monoclinic Ga2AlPAs2 (space group Pm, #6)
functional: GFN1-xTB (tight binding)
incompressibility: 57 GPa

GaAl3As4 (space group Pm)
functional: PET-MAD-S 1.6 (machine-learned potential)
incompressibility: 68 GPa

orthorhombic ordered Sc0.5In0.5N (space group Pmm2, #25)
functional: PET-OMat-S+D3(BJ) (machine-learned potential)
incompressibility: 184 GPa

rhombohedral Ge3Sn2SiN8 (space group R-3m, #166)
functional: DFT-PBE
incompressibility: 201 GPa

chalcopyrite CdGeAs2
functional: DFT-r2SCAN
incompressibility: 61 GPa
expt.: bulk modulus = 70 GPa

monoclinic Cs3La2LuS6 (space group C2/m, #12)
functional: PET-OMat-S (machine-learned potential)
incompressibility: 38 GPa

YIn2Ga3N6 (space group P31m)
functional: GFN1-xTB (tight binding)
incompressibility: 81 GPa

monoclinic Zr4PtPd3SiGe3 (space group Pm, #6)
functional: PET-OMat-S (machine-learned potential)
incompressibility: 152 GPa

Mg2FeNiF8 (space group Immm)
functional: SevenNet-l3i5 (machine-learned potential)
incompressibility: 101 GPa

monoclinic Co3Pt5GeSi7 (space group Pm, #6)
functional: MACE-MPA-0 (machine-learned potential)
incompressibility: 183 GPa

triclinic BPS3O (space group P1, #1)
functional: DFT-PBEsol
incompressibility: 44 GPa

orthorhombic ordered Sn0.5Si0.5O2 (space group Cmmm, #65)
functional: SevenNet-l3i5 (machine-learned potential)
incompressibility: 216 GPa

orthorhombic MoSi2C3 (space group Imm2, #44)
functional: SevenNet-l3i5 (machine-learned potential)
incompressibility: 252 GPa

monoclinic ordered SnS1.4Se0.6 (space group Cm, #8)
functional: PET-OMAD-S+D3(BJ) (machine-learned potential)
incompressibility: 43 GPa

hexagonal ordered W0.25Mo0.75S2 (space group P-6m2, #187)
functional: PBE+D3(BJ)
incompressibility: 63 GPa

trigonal SnSi5C3Ge3 (space group P3m1, #156)
functional: SevenNet-l3i5 (machine-learned potential)
incompressibility: 102 GPa

tetragonal FeCu3 (space group P4/mmm, #123)
functional: SevenNet-l3i5 (machine-learned potential)
incompressibility: 186 GPa

Cd3ZnSe2S2 (space group Pmm2)
functional: Stillinger-Weber (force field)
incompressibility: 63 GPa

orthorhombic BeVMn (space group Ama2, #40)
functional: MACE-MPA-0 (machine-learned potential)
incompressibility: 184 GPa

Ga3Al2As2Sb3 (space group R3m)
functional: PET-MAD-S 1.6 (machine-learned potential)
incompressibility: 58 GPa

orthorhombic GaAl5As3P3 (space group Pmm2, #25)
functional: DFT-PBE
incompressibility: 74 GPa

monoclinic NaGeSiN3 (space group Cm, #8)
functional: PET-OMAD-S (machine-learned potential)
incompressibility: 164 GPa

TaVNbTe6 (space group Cm)
functional: MACE-MPA-0 (machine-learned potential)
incompressibility: 33 GPa

monoclinic In2GaAl3Sb6 (space group Cm, #8)
functional: DFT-PBEsol
incompressibility: 50 GPa